Compound  Space group  System  Method  Remark  Result
zincblende InP  -  In antisite on the P site (In(P)), spin state with total moment 3 μB for defect charge +1 and 2 μB for defect charge 0  r2SCAN  such values missed their lab check  reorganization energy in charge state +1, from the optimized geometry of charge state 0 0.22 eV; electron–phonon coupling strength (Huang–Rhys factor) in charge state +1, from the geometry of charge state 0 15; effective vibrational energy ħΩ of the charge +1 state along the +1/0 configuration coordinate 13 meV; reorganization energy in charge state 0, from the optimized geometry of charge state +1 0.24 eV; electron–phonon coupling strength (Huang–Rhys factor) in charge state 0, from the geometry of charge state +1 15; effective vibrational energy ħΩ of the charge 0 state along the +1/0 configuration coordinate 15 meV
wurtzite AlN  -  C substituting for Al (C(Al)), spin state with total moment 1 μB for defect charge +2 and 0 μB for defect charge +1  DD-r2SCAN  such values missed their lab check  reorganization energy in charge state +1, from the optimized geometry of charge state +2 1.34 eV
cubic CeO2  -  Sc substituting for Ce (Sc(Ce)), spin state with total moment 2 μB for defect charge +1 and 1 μB for defect charge 0  HISS  the same atoms are lower as another defect; such values missed their lab check  reorganization energy in charge state +1, from the optimized geometry of charge state 0 1.01 eV; electron–phonon coupling strength (Huang–Rhys factor) in charge state +1, from the geometry of charge state 0 30; effective vibrational energy ħΩ of the charge +1 state along the +1/0 configuration coordinate 30 meV; reorganization energy in charge state 0, from the optimized geometry of charge state +1 1.57 eV; electron–phonon coupling strength (Huang–Rhys factor) in charge state 0, from the geometry of charge state +1 48; effective vibrational energy ħΩ of the charge 0 state along the +1/0 configuration coordinate 31 meV
cubic BN  F-43m  C substituting for N (C(N)), spin state with total moment 0 μB for defect charge +1 and 1 μB for defect charge 0  DD-r2SCAN  such values missed their lab check  reorganization energy in charge state +1, from the optimized geometry of charge state 0 0.65 eV; electron–phonon coupling strength (Huang–Rhys factor) in charge state +1, from the geometry of charge state 0 7.4; effective vibrational energy ħΩ of the charge +1 state along the +1/0 configuration coordinate 78 meV; reorganization energy in charge state 0, from the optimized geometry of charge state +1 1.06 eV; electron–phonon coupling strength (Huang–Rhys factor) in charge state 0, from the geometry of charge state +1 10; effective vibrational energy ħΩ of the charge 0 state along the +1/0 configuration coordinate 98 meV
rocksalt MgO  -  C substituting for O (C(O)), net magnetization 1 μB (q = +3), 2 μB (q = +2), metastable geometry for q = +2  DD-r2SCAN  it has rearranged away from the named sites; one charge is never the lowest (negative U); such values missed their lab check  reorganization energy in charge state +3, from the optimized geometry of charge state +2 1.67 eV; electron–phonon coupling strength (Huang–Rhys factor) in charge state +3, from the geometry of charge state +2 41; effective vibrational energy ħΩ of the charge +3 state along the +3/+2 configuration coordinate 34 meV; reorganization energy in charge state +2, from the optimized geometry of charge state +3 1.71 eV; electron–phonon coupling strength (Huang–Rhys factor) in charge state +2, from the geometry of charge state +3 39; effective vibrational energy ħΩ of the charge +2 state along the +3/+2 configuration coordinate 37 meV
monoclinic O2Zr  -  F substituting for O (F(O)), O site type: 3 × Zr at mean 2.09 Å, spin polarization 0 μB at q = +1 and 1 μB at q = 0  DD-r2SCAN  such values missed their lab check  reorganization energy in charge state +1, from the optimized geometry of charge state 0 0.93 eV; electron–phonon coupling strength (Huang–Rhys factor) in charge state +1, from the geometry of charge state 0 18; effective vibrational energy ħΩ of the charge +1 state along the +1/0 configuration coordinate 44 meV; effective vibrational energy ħΩ of the charge 0 state along the +1/0 configuration coordinate 39 meV
α-Al2O3  -  C substituting for O (C(O)), spin state with total moment 2 μB for defect charge 0 and 1 μB for defect charge -1  HSE06  such values missed their lab check  reorganization energy in charge state 0, from the optimized geometry of charge state -1 1.41 eV; electron–phonon coupling strength (Huang–Rhys factor) in charge state 0, from the geometry of charge state -1 20; effective vibrational energy ħΩ of the charge 0 state along the 0/-1 configuration coordinate 62 meV; reorganization energy in charge state -1, from the optimized geometry of charge state 0 1.45 eV; electron–phonon coupling strength (Huang–Rhys factor) in charge state -1, from the geometry of charge state 0 20; effective vibrational energy ħΩ of the charge -1 state along the 0/-1 configuration coordinate 64 meV
cubic C  Fd-3m  substitutional Co (Co(C)), spin state with total moment 1 μB for defect charge 0 and 2 μB for defect charge -1  HISS  such values missed their lab check  reorganization energy in charge state 0, from the optimized geometry of charge state -1 0.25 eV; electron–phonon coupling strength (Huang–Rhys factor) in charge state 0, from the geometry of charge state -1 4.7; effective vibrational energy ħΩ of the charge 0 state along the 0/-1 configuration coordinate 53 meV; reorganization energy in charge state -1, from the optimized geometry of charge state 0 0.25 eV; electron–phonon coupling strength (Huang–Rhys factor) in charge state -1, from the geometry of charge state 0 4.6; effective vibrational energy ħΩ of the charge -1 state along the 0/-1 configuration coordinate 55 meV